Calculations on MgZn5O6 [R3] (-3% biaxial strain in the (10-10) plane) with PBEsol+D3(BJ) yield a computed band gap of 1.2 eV.
With PET-MAD-S 1.6 (machine-learned potential), we obtain for monoclinic NbW$_2$SiGe$_5$ [Cm] (remark: without LO-TO splitting) a top optical phonon of 311 cm-1.
With r²SCAN+rVV10, we obtain for TlBi [P4/mmm] a density of states within about 0.4 eV of the Fermi level of 0.466 states/eV per atom and a highest zone-centre vibration of the computed cell of 69.42 cm⁻¹.
Calculations on tetragonal ordered Sc$_{0.5}$In$_{0.5}$N [P4/mmm] with PBE+D3(BJ)-ATM yield a volume of 12 Å³/atom.
With DFT (PBEsol), we obtain for tetragonal K$_3$Ta$_2$NbO$_9$ (potassium tantalum niobium oxide) [P4/mmm] an elastic constant C33 of 441.4 GPa and an elastic constant C44 of 97.71 GPa.
With PET-MAD-S 1.6 (machine-learned potential), we obtain for orthorhombic LiGaTaP$_3$ (lithium gallium tantalum phosphide) [Ama2] a volume of 16 Å³/atom.
Experiment gives unstrained InGaO3 (β-Ga2O3 type, C2/m) a band gap of 3.3 eV (approximate). Calculations on rhombohedral InGaO$_3$ (indium gallium oxide) [R32] (+2.4% biaxial strain in the (0001) plane, other dimensions held) with RPBE yield a computed band gap of 0.7 eV.
With DFT (PBE), we obtain for monoclinic Mo$_4$S$_5$SeTe$_2$ [Cm] a mean electron mass of 0.68 m_e.
With DFT (PBE), we obtain for trigonal CrMoN$_2$ (chromium molybdenum nitride) [P-3m1] (+1.2% biaxial strain in the (0001) plane) (remark: doubtful) a volume of 9 Å³/atom.
With DFT (PBE), we obtain for hexagonal Pb$_3$Si (lead silicide) [P6$_3$mc] a volume of 37 Å³/atom.
Calculations on anti-K2NiF4-type Ba$_4$As$_2$O with SevenNet-l3i5 (machine-learned potential) yield a volume of 34 Å³/atom.
Calculations on trigonal CdZnSSe [P3m1] with DFT (PBE) yield a lattice constant a of 4.106 Å, a lattice constant c of 13.59 Å, a density of 4.833 g/cm³, a mean distance to the nearest neighbour of 2.475 Å, a shortest distance from Zn to its first shell of neighbours of 2.355 Å and a longest distance from Zn to its first shell of neighbours of 2.508 Å.
With GFN1-xTB (tight binding), we obtain for tetragonal intermetallic TaW$_6$ [I4/mmm] (-0.75% biaxial strain in the (001) plane) a volume of 17 Å³/atom.
Calculations on tetragonal TaNbSe$_5$ (tantalum niobium selenide) [I4mm] (at 6 GPa) with DFT (PBEsol) yield a density of 6.199 g/cm³, a mean distance to the nearest neighbour of 2.424 Å, a shortest distance from Nb to its first shell of neighbours of 2.375 Å, a longest distance from Nb to its first shell of neighbours of 2.462 Å and a change in volume of -34.19 %.
With hybrid DFT (HSE06), we obtain for an isolated sheet of tin(II) oxide a computed band gap of 3.3 eV.
With DFT (PBE), we obtain for monoclinic ordered Ge$_{1.5}$Si$_{1.5}$N$_4$ [C2] (+1% uniaxial strain along [100], other dimensions held) (remark: doubtful) a hole mass (harmonic mean over directions) of 1.465 m_e.